First-principles data

formula; symmetry; functional; result
La4B2N5; C2/m, No. 12; linear response in r²SCAN; electron-phonon coupling λ 0.25
PdSb3; Im-3, No. 204; Eliashberg theory (on r²SCAN's linear response, with PBEsol's spin-orbit correction); "coherence length without defects in r2SCAN, with any correction for spin-orbit coupling 260 nm; product of λ and the phonons' mean square energy in r2SCAN, with any correction for spin-orbit coupling 96 meV²; logarithmic mean energy of the phonons that couple in r2SCAN, with any correction for spin-orbit coupling 10.4 meV"